* Hf2Fe2Zn (P4/mbm), Mn(Fe) center, 1-in-12 replacement: PBEsol density of states within about 0.4 eV of the Fermi level 0.981 states/eV per atom, spin polarisation near the Fermi level -5.02 %, net spin moment of the cell 3.32 μB, largest spin moment on one atom 0.653 μB